formula	symmetry	system	functional	remark	work function φ [eV]
rhombohedral CaYSeS	R3m, #160	(11-20) slab, 7.9-Å-thick slab	HISS	-	2.37
TaIr	-	slab model of the (101) surface, approximately 11 Å thick, {210} in cubic notation, with rhodium replacing the outermost iridium	PBEsol	-	4.61
HfTa2NbC4	R3m	(11-20) surface, 6.3 Å film	LDA	-	4.07
trigonal Pu2TaRh9	P-3m1, #164	(0001) slab, 20.4-Å-thick slab	HSE06	-	3.95
Cu8Sb	-	slab model of the (110) surface, film thickness ~11 Å	HSE06	-	4.38
monoclinic OsSbTe	P2_1/c, #14	(0 1 0) slab, 9.8-Å-thick slab	HSE06	-	4.55
rhombohedral Mg4Pt2Ag	R-3m, #166	(0001) slab, 14.2-Å-thick slab	PBEsol	-	3.24
rhombohedral InCrO2	R-3m, #166	(11-20) slab, 7.5-Å-thick slab	PBEsol	-	4.10
orthorhombic AuCu5	Cmmm, #65	(1 0 0) slab, 5.5-Å-thick slab	PBEsol	-	4.81
monoclinic ZrNbO4	C2/m, #12	(0 0 1) slab, 12.8-Å-thick slab	r²SCAN	doubtful: a missing or small moment may come from starting with too little spin, or none	2.32
triclinic Nb4Ru5Ir	P-1, #2	(0 0 1) slab, 12.2-Å-thick slab	LDA	-	3.99
rhombohedral LaY4Al2	R-3m, #166	(10-11) slab, 13.5-Å-thick slab	r²SCAN	-	3.05
tetragonal CoPt3	P4/mmm, #123	(1 1 0) slab, 5.8-Å-thick slab	PBEsol	-	5.53
tetragonal MgTaPt2	P4/mmm, #123	(1 1 0) slab, 12.1-Å-thick slab	MS1	-	4.51
tetragonal RhNi2Zn3	P4/mmm, #123	(1 0 1) slab, 11.0-Å-thick slab	AM05	-	4.01
tetragonal TiNbMoZn	P4mm, #99	(1 1 0) slab, 9.2-Å-thick slab	BEEF-vdW	-	4.67